Simulation summary

cubic gallium(III) antimonide(110) surface, 8.6 Å thick by DFT-PBE -> CBM depth below vacuum 3.89 eV [experimental value: electron affinity 4.06 eV (single crystal, (110) face, photoelectric threshold minus gap)]